Calculated properties

According to r²SCAN, an extra Cu atom in amorphous LaAlO3 (charge +1, mean over cells) (remark: a learned potential made the glass) has a Bader charge of Cu in the initial state of the migration of 0.57 e, a total spin moment at the initial state (IS) of the hop of 0 μB, a nearest-neighbor distance of Cu in the initial state of migration of 1.83 Å and an E_strain(IS) of the amorphous host, migration of 0.79 eV. According to r²SCAN, the vacancy–hydrogen complex (V_Cu–H_i) in Cu2O [No. 224] (defect charge of 0) has a mean Bader charge per atom for 3 Cu atoms lying 4.1 Å from the defect center of 0.55 e. At the r²SCAN level, the copper interstitial in TiAlN2 [No. 141] (ordered phase of the alloy) shows a net Bader charge of copper of 0.09 e, a local magnetic moment on Cu of 0.0 μB, a relaxation volume ΔV_rel of 18.5 Å^3, a d_min(Cu-N) of 1.85 Å, a d_min(Cu-Al) of 2.12 Å and a d_min(Cu-Ti) of 2.24 Å. According to r2SCAN on r2SCAN+rVV10 geometries, a surface Cu atom (bonded to 8 Cu, and to C of the adsorbate; 0.1 Å above the adsorbate-free surface's top heavy atom) beside intact adsorbed pyridine on bare Cu(100) surface (surface coverage 0.99 nm⁻²) has an initial-state Bader charge of Cu (no core hole) of 0.09 e and a Bader atomic charge q(Cu) in the core-hole final state, hole charge counted of 0.56 e.